Computed values

According to GFN1-xTB (tight binding), In2Ga2AlP4As (space group Cm) has a shear modulus (Hill average) of 31.74 GPa, a Young's modulus (Hill average) of 82.57 GPa, a highest zone-centre vibration of the computed cell of 418.1 cm⁻¹, a Poisson's ratio (Hill average) of 0.301, a Vickers hardness (empirical estimate) of 4.793 GPa and a longitudinal speed of sound in a polycrystal of 5.144 km/s.